Simulation summary

| Compound | Space group | System | Method | Remark | Result | observed |
|---|---|---|---|---|---|---|
| CsRbScInF6 | F-43m | - | r2SCAN meta-GGA | doubtful: it includes the strain energy of another functional's geometry | E_form -3.3 eV/atom | - |
| A-type Y2O3 (0001) surface | P-3m1 | 5.9 Å thick | DFT-LDA | - | surface energy σ 1.1 J m⁻² | Y2O3 (cubic, Ia-3): mean surface energy = 1.66 J/m² (surface enthalpy) |